## substrate-free ZrO$_{2}$ film 8 cation layers thick, cut parallel to the (100) plane of the tetragonal P42/nmc crystal, indexing cell 3.6 Å × 3.6 Å × 5.2 Å, NH$_{3}$ uptake of 3 per 37 Å² per side
r2SCAN+rVV10 results
remark: not checked against measurements; rough, as the bare film leaves this phase
adsorption energy per NH$_{3}$ relative to the bare film (negative if favorable): -0.930 eV

## slab model of the orthorhombic Pca21 HfO$_{2}$ (111) surface (free-standing, 5 cation layers), polar c axis, coverage of 4 H$_{2}$O per 45 Å² on each face
one-shot HSE06 on r2SCAN+rVV10 orbitals and geometries results
remark: the same calculation in r2SCAN+rVV10 missed its lab check; includes the effect of the field from its faces' net charge
adsorption energy per H$_{2}$O relative to the bare film (negative if favorable): -1.012 eV